DFT results

crystal; space group; method; remark; result
C12H12HoNaO12; C2221; DFT-HSE06; 4f levels left out; computed band-gap energy 3.76 eV
MnPtZn; Imm2; DFT-r2SCAN; -; "G-modulus 60.3 GPa; modulus of elasticity in tension 160 GPa; negative ratio of transverse to axial strain 0.32; theoretical density 12.1 g/cm^3; bulk modulus of elasticity 152 GPa; universal anisotropy index A^U 1.3"
LaIr2Zn4; P42/mnm; DFT-r2SCAN; -; "average Bader charge of La 1.60 e; average Bader charge of Ir -1.31 e; average Bader charge of Zn 0.26 e"
TaV2Mo6; P-1; DFT-r2SCAN; -; "unscreened plasma frequency 6.68 eV; rms band velocity at the Fermi level 6.99 ×10⁵ m/s; product of electrical resistivity ρ and carrier mean free path λ 8.26 ×10⁻¹⁶ Ω m²; lowest plasma frequency ωp 6.10 eV; maximum plasma energy ħω_p 7.28 eV; ρλ product along the best axis 7.04 ×10⁻¹⁶ Ω m²"
Pd3In2; P63/mmc; DFT-r2SCAN; -; "unscreened free-electron (Drude) plasma energy 3.38 eV; lowest principal unscreened plasma frequency 3.04 eV; energy of the lowest-lying plasmon 10.49 eV; LSPR quality factor −ε′/ε″ (λ = 633 nm) 0.58; fraction of incident sunlight absorbed by an opaque specimen 34 %; fraction of daylight transmitted by a 10-nm-thick film 24 %"
BaSn3O4; P-62c; DFT-HSE06; -; "computed direct gap Eg^dir 2.57 eV; computed band-gap energy (incl. SOC) 2.56 eV; computed direct band gap with SOC 2.56 eV"
InTe; P63/mmc; r²SCAN+rVV10; -; "unscreened free-electron (Drude) plasma energy 4.84 eV; lowest principal unscreened plasma frequency 4.13 eV; energy of the lowest-lying plasmon 13.75 eV; fraction of incident sunlight absorbed by an opaque specimen 52 %; fraction of daylight transmitted by a 10-nm-thick film 29 %; hyperbolic bandwidth 0.00 eV"
Cu3Zn2Al2; R-3m; DFT-r2SCAN; -; "ε2 at 3 eV excluding the intraband (Drude) term 14; ε2 at 5 eV excluding the intraband (Drude) term 5.0"
KZn4(PO4)3; Pccn; DFT-r2SCAN; -; "O 2p orbital occupancy per atom 5.2; VBM-referenced center of mass of the occupied O 2p partial DOS -2.99 eV"
Ba4Os6O18Cl; I23; DFT-r2SCAN; -; "d ln M/d ln V 2.01; bulk modulus of elasticity 129 GPa"
Li2SrMnBr6; R3; DFT-HSE06; -; computed band-gap energy 5.08 eV
Ti2CrIr2PdAl2; P-4m2; DFT-r2SCAN; -; "unsigned quadrupole coupling constant (QCC) of Cr 2.89 MHz; Cr NQR frequency ν_NQR (highest line) 1.44 MHz; palladium electric field gradient (Vzz) 1.16 ×10²¹ V/m²; η of the EFG at Pd 0.00; unsigned quadrupole coupling constant (QCC) of Pd 18.6 MHz; Pd NQR frequency ν_NQR (highest line) 5.57 MHz"